Computed values

crystal	case	method	remark	initial-state Zn 1s binding energy relative to the average for zinc in the defect-free film [eV]	initial-state ΔBE(Zn 1s) vs. the same atom without the defect [eV]
Ga-Zn-O in the amorphous phase (Ga:Zn at. ratio 1:5)	Zn atom (bonded to 3 O; 3.77 Å from the defect) at an O vacancy (charge +2; the missing O was bonded to 4 Zn; nearest metals Zn at 2.1 Å, Zn at 2.4 Å, Zn at 2.6 Å, Zn at 3.0 Å and Ga at 3.2 Å)	r2SCAN	not checked against measurements; a learned potential made the glass; includes a lasting rearrangement of the glass; without the cell's charged background, about 0.2 eV higher per unit of positive charge; with the core hole its sign may differ	0.82	0.01
In-Zn-O in the amorphous phase (In:Zn at. ratio 1:3)	Zn atom (bonded to 4 O; 2.95 Å from the defect) at an O vacancy holding one H (charge +1; as H on metal; the missing O was bonded to 4 Zn; nearest metals Zn at 1.9 Å, Zn at 2.0 Å, Zn at 2.0 Å, Zn at 3.0 Å and Zn at 3.5 Å)	r2SCAN	not checked against measurements; a learned potential made the glass; without the cell's charged background, about 0.2 eV higher per unit of positive charge; with the core hole its sign may differ	0.23	0.43